First-principles data

1. Zn₂MgS₂Se (100) (Imm2), slab thickness = 5.8 Å: BEEF-vdW electron affinity χ 3.80 eV
2. InBi₂S₄Cl (010) (C2/m), slab thickness = 3.9 Å: HSE electron affinity χ 3.79 eV